Calculated properties

We ran HSE06 on ScNbMoGa (P4mm) (+1% biaxial strain in the (110) plane) and found that its cell volume per atom is 17.7 A^3/atom.
We ran SevenNet-0+D3(BJ) (machine-learned potential) on LaBiAl2O6 (Imm2, no. 44) and found that its cell volume per atom is 10.9 A^3/atom.
When half-Heusler TaIrGe ((110) in-plane biaxial strain of -2%) is calculated with PBEsol, the cell volume per atom is 17.3 A^3/atom.
When ordered Ba0.5Sr0.5ZnIn (Cm, no. 8) is calculated with r2SCAN+SOC, the cell volume per atom is 28.1 A^3/atom.
When Ga2AlN2Sb (P3m1, no. 156) is calculated with OFR2, the cell volume per atom is 16.0 A^3/atom.
We ran SevenNet-l3i5 (machine-learned potential) on KClF (I4/mmm) and found that its cell volume per atom is 23.4 A^3/atom.
We ran OFR2 on Ti2V (Cmcm, no. 63) and found that its cell volume per atom is 15.6 A^3/atom.
We ran PBEsol0 on MgCdHgSeTe2 (P1) and found that its cell volume per atom is 31.2 A^3/atom.